DFT results

Formula  System  Theory  Remark  Nuclear quadrupole coupling constant C_Q of ⁷¹Ga [MHz]
In-Ga-Zn oxide (amorphous, 1:3:2 metal atomic ratio)  Ga atom (bonded to 5 O; to 4 O without the defect; 3.78 Å from the defect) at interstitial H (charge -1; as H on metal; nearest metals Zn at 1.7 Å, Zn at 1.7 Å, Zn at 2.4 Å, Zn at 3.1 Å and In at 3.1 Å)  HSE06 on r2SCAN geometries  such values missed their lab check; a learned potential made the glass; usually not the lowest form at this charge  9.9